DFT results

Formula	Symmetry	System	Theory	Remark	Substitutional energy [eV]
HfPdTe₄	P-3m1, No. 164	phosphorus at the tellurium position (next to 3 Pd), 1 in 16	OFR2	doubtful: it includes the strain energy of another functional's geometry	0.7
PtSeTe	C2/m, No. 12	gallium at the platinum position (next to 6 Se), 1 in 12	MACE-MPA-0 (machine-learned potential)	doubtful: it includes the strain energy of another functional's geometry	0.0
ilmenite NiTiO₃	-	aluminum at the titanium position, 1 in 8	r2SCAN+rVV10	not the ground state	2.4
Au₅Ag₄Al	P4/mmm, No. 123	thallium at the aluminum position, 1 in 4	GGA-PBEsol	-	2.2
C40 CrSi2	P6222	Mg substituting for Si, 1 in 18	r2SCAN+rVV10	-	1.6
SrPt₃Si₂	P6/mmm, No. 191	tin at the silicon position, 1 in 12	MACE-MPA-0 (machine-learned potential)	-	0.4
eldfellite (NaFeS₂O₈)	-	ruthenium at the iron position, 1 in 4	GGA-PBEsol	not the ground state	1.5
Nb₂MoZn	P4/mmm, No. 123	titanium at the niobium position, 1 in 16	HSE	doubtful: it includes the strain energy of another functional's geometry	-0.4